Computed values

bare Ru(0001), surface Ru atom (bonded to 9 Ru, and to Mo of the adsorbate; 0.1 Å below the adsorbate-free surface's top heavy atom) beside intact adsorbed MoCl5, coverage 0.99 per nm²; r²SCAN+rVV10; min. Ru-Ru bond distance: 2.53 Å; length of the longest ruthenium–ruthenium bond: 2.74 Å; Ru–Mo(ads) bond length: 2.47 Å
a free-standing (01-12) film of 8 cation layers cut from α (corundum, R-3c) Al2O3, indexed on a 4.8 × 4.8 × 13.0 Å cell, with 2 HF taken up on each face per 24 Å² cell; one-shot HSE06 on r²SCAN+rVV10 orbitals and geometries (remark: not checked against measurements); surface energy σ (mean of both faces, relative to the crystal and free HF at 0 K): -0.72 J/m2; ΔE vs. bulk α phase (R-3c) + free HF at 0 K: -136.6 meV per cation; adsorption energy per HF relative to the bare film (negative if favorable): -1.913 eV
monoclinic ZrO2 in P21/c, vacancy of O, in its lowest form at each charge; HSE06 (remark: the supercell may bias an open shell's anisotropy; not checked against measurements); defect level E(+2/+1) − E_v, hydrostatic strain with ΔV/V₀ = -1.5%: 3.645 eV; defect level E(+2/+1) − E_v, hydrostatic strain with ΔV/V₀ = +1.5%: 3.718 eV; (+2/+1) charge transition level above the VBM at -2% biaxial strain in the (001) plane: 3.740 eV; (+2/+1) charge transition level above the VBM at +2% biaxial strain in the (001) plane: 3.691 eV; defect level E(+2/+1) − E_v, uniaxially stressed along [100] to -1% strain: 3.685 eV; defect level E(+2/+1) − E_v, uniaxially stressed along [100] to +1% strain: 3.667 eV
polar orthorhombic (Pca21) HfO2 with In on 6.25% of the cation sites and Ta on 6.25% of the cation sites, stress-free, one quasi-random Hf28In2Ta2O64 cell, uniform polarization reversal with oxygen crossing the cation planes, through Pbcm; HSE06 on r²SCAN+rVV10 geometries; computed electronic band gap (at the transition state): 5.33 eV
α-cristobalite SiO2(101) with 4.9 single silanols per nm², Cl atom (in Cl4H2NSi2; bonded to Si; Cl-Si 2.03 Å; one of 3 alike) of the adsorbed product of the step O-Si(SiCl3)Cl2* + NH3 → O-Si(SiCl3)Cl(NH2)* + HCl (earlier: Si2Cl6 binds at O-H and loses Cl as HCl; SiCl3 = trichlorosilyl), coverage 0.61 per nm²; PBEsol ΔSCF on r²SCAN+rVV10 geometries (remark: its lab check passed, but had no case like this; the product may have lower forms); chlorine 2p3/2 ionisation energy referred to the adsorbate-free surface's vacuum level after calibration against a single measured line: 206.07 eV
W(110) with 5.3 Cl/nm² on the terrace, etch step *WOCl + *Cl → WOCl2(g) (the W is an adatom, and takes Cl from the terrace), 1.13 nm² surface cell; transition-state theory on r²SCAN+rVV10 (remark: not checked against measurements; the products lie above the transition state); log10 of the rate coefficient for barrier crossing in s⁻¹ at 25 °C: -3.4; log10 of the rate coefficient for barrier crossing in s⁻¹ at 250 °C: 3.8; log10 of the rate coefficient for barrier crossing in s⁻¹ at 600 °C: 7.5
Ge-O bond-breaking step for Ge (cluster model GeH2(GeH3)-OH) reacting with HF in water, 1 M etchant, 3 more waters treated explicitly, associative channel; LC-ωPBE-D3(BJ)/SMD//B3LYP-D4 (remark: this method missed its lab check); effective activation Gibbs energy at 25 °C (maximum rise above the lowest preceding minimum, reactants included): 64.0 kJ/mol; log10 of the pseudo-first-order Eyring rate constant per bond in s⁻¹ at 25 °C and 1 mol/L etchant: 1.6
the gas-phase dissociative electron attachment e⁻ + AlBrI → AlI⁻ + Br; CCSD(T)//ωB97X-D3(BJ) (remark: not checked against measurements); thermochemical onset at 0 K: 1.87 eV
Li2AuSn2 in I4_1/amd, r2SCAN-relaxed structure; r²SCAN+SOC + Boltzmann transport with a constant mean free path (remark: not checked against measurements); transverse orbital magnetoresistance Δρ/ρ at Bλ = 100 T nm (averaged over three axes): 2.0 %; transverse orbital magnetoresistance Δρ/ρ at Bλ = 1000 T nm (averaged over three axes): 44 %; longitudinal orbital magnetoresistance Δρ/ρ at Bℓ = 100 T nm, averaged over three axes: 0.61 %; longitudinal orbital magnetoresistance Δρ/ρ at Bℓ = 1000 T nm, averaged over three axes: 13 %
an O vacancy in amorphous In-Ga-Zn oxide (In:Ga:Zn = 1:2:1), 171-atom sample no. 2; DD-PBE0 + transition-state theory with r²SCAN prefactors (remark: a learned potential made the glass; not checked against measurements; corrected for the glass's own relaxation); log D (base 10, D in cm²/s) for the +2 charge state at 100 °C: -18.7; log D (base 10, D in cm²/s) for the +2 charge state at 200 °C: -15.4; log D (base 10, D in cm²/s) for the +2 charge state at 300 °C: -13.2; log D (base 10, D in cm²/s) for the +2 charge state at 400 °C: -11.8
H at the Σ3 (110) twist grain boundary in bcc Mo, interstitial, 2.37 solute atoms per nm²; r2SCAN; minimum H-Mo distance: 1.96 Å; H solute Bader net charge: -0.49 e; segregation-induced normal expansion of the grain boundary, relative to the undecorated boundary: 0.04 Å
BP in F-43m, 30° Shockley partial, Burgers vector 1/6⟨112⟩, line along ⟨110⟩, glide plane (111), core structure: glide set, with its core atoms paired along the line, dipole array with cores 15 Å apart; r2SCAN (remark: not checked against measurements); minimum B-P bond length at the B core: 1.90 Å; maximum B–P bond length at the B core: 2.07 Å; length of the B-B bond at the B dislocation core: 1.89 Å
free pair of neutral aluminum and iridium atoms, lowest state found, φ defined by V(r) = (Z_1Z_2e²/4πε_0r)φ(r); scalar-relativistic r²SCAN (remark: not checked against measurements; lacks spin-orbit coupling, which matters here); screening function φ(0.9 Å): 0.0112; screening function φ(1 Å): 0.00778; screening function φ(1.1 Å): 0.00535; screening function φ(1.2 Å): 0.00360; screening function φ(1.3 Å): 0.00238; screening function φ(1.4 Å): 0.00152
HiPr-amd adsorbed on Co/Si-terminated CoSi2(110), HiPr-amd: N,N'-diisopropylacetamidine; optB88-vdW//rev-vdW-DF2 (remark: the same calculation in rev-vdW-DF2 missed its lab check); adsorption energy E_ads (negative = bound): -1.84 eV; formation energy relative to CH4(g), NH3(g) and H2(g): 4.79 eV
non-crystalline In–Ga–Zn oxide with [In]:[Ga]:[Zn] = 2:1:1, O atom (bonded to 3 In and 1 Zn at 2.04 to 2.11 Å), defect-free, melt-quenched sample 7; r²SCAN with semicore states (remark: such values missed their lab check; a learned potential made the glass); NQCC C_Q for ¹⁷O: -3.08 MHz
ZnO (hexagonal, P63mc) with 6.25% F occupancy on the O site (2.6×10²¹ cm⁻³), periodic dopants in charge state q = 0, undoped lattice parameters from r2SCAN, w/o SOC; r2SCAN (remark: not checked against measurements); doped-to-undoped band velocity ratio at the Fermi surface, corrected for supercell band folding: 0.98; Fermi-surface spectral weight of the unfolded band: 96 %; projection of the band onto F atoms at the Fermi surface: 2.6 %; projection of the pristine host band onto the atom the dopant replaces, at the Fermi surface: 3.7 %
zinc-blende SiGe in F-43m, vacancy of Ge, an ordered alloy, charge -2, spin 1, about D2d symmetry, nucleus: Si with 4 Ge at 2.40 to 2.44 Å, 4.24 Å from the atom with the most spin, mean of 4 alike; DD-PBE0 on HSE06 geometries (remark: a lower, rearranged state exists; the state is in doubt); local spin population from Voronoi analysis: 0.038 electrons
gaseous NiH(dmap)⁺, doublet, cation of: (1-dimethylamino-2-propoxo)hydridonickel; PBE0-D3(BJ)//ωB97X-D3(BJ); E_el(quartet) − E_el(doublet): 0.38 eV
cyclic CH2CH2CH2CHCH adsorbed on the Si-terminated HfSi(210) surface (lattice parameters b < c < a); detailed balance with unit sticking on r²SCAN+rVV10//rev-vdW-DF2 (remark: the same calculation in rev-vdW-DF2 missed its lab check on binding energies); log₁₀ of the desorption rate coefficient in s⁻¹ at 200 °C: 6.6; log₁₀ of the desorption rate coefficient in s⁻¹ at 300 °C: 8.3; log₁₀ of the desorption rate coefficient in s⁻¹ at 400 °C: 9.5
β-Si3N4(10-10) bearing 4.5 NH2 groups and 4.5 NH groups per nm², reaction NH2* + HCOOH → O2CH* + NH3 (surface group's replacement), 1.32 nm² surface cell; ωB97M-V//r²SCAN+rVV10 with a CCSD(T) cluster correction (remark: not checked against measurements; a barrierless path may exist); forward reaction barrier from the adsorbed state: 0.99 eV; ΔE_TS with reactants at infinite separation as reference: 0.20 eV; reverse activation barrier measured from the adsorbed final state: 1.16 eV
GaP, complex of a hydrogen interstitial and a hydrogen interstitial, lowest-energy configuration for each charge state; HSE06 (remark: not checked against measurements); lowest principal value of the force dipole tensor at defect charge q = 0 (positive when it dilates the crystal): 2.6 eV; P_2 (q = 0), elastic dipole tensor eigenvalue with P_1 ≤ P_2 ≤ P_3 (positive for expansion): 3.4 eV; highest principal component of the elastic dipole tensor, P_max (charge state 0, positive for expansion of the host): 3.4 eV
free pair of neutral cadmium and tin atoms, lowest unrestricted SCF solution located; scalar-relativistic LDA (remark: unlike r2SCAN's); net unpaired electron count at an internuclear distance of 0.5 Å: 2
gaseous [Ga(OiPr)]2; PBE0-D3(BJ); shortest Ga-O distance, centre to ligand: 2.003 Å; max. Ga-O bond length (central atom to ligand): 2.029 Å; q(Ga) of the central atom, IAO: 0.36 e; Bader charge of the central Ga atom: 0.71 e; intramolecular distance between the two central atoms: 3.208 Å
interstitial Mo atom in fluorinated silicate glass (SiOF) containing 7% F, total charge +2, E_F halfway between the band edges, sample mean over cells with the metal at each cell's lowest-energy site; PBEsol on r²SCAN geometries (remark: not checked against measurements; the glass is a bond-switching model); solution energy referenced to bulk Mo: 6.40 eV; solution energy relative to a free molybdenum atom: -0.72 eV